Cu at the Σ7 (321)[-111] symmetric tilt grain boundary in bcc Mo, substituting on the most compressed Mo site, one solute atom per 0.93 nm² by r²SCAN (remark: this method missed its lab check) -> E_seg vs. substitutional solute in bulk Mo (E_seg < 0: segregation favored) -1.02 eV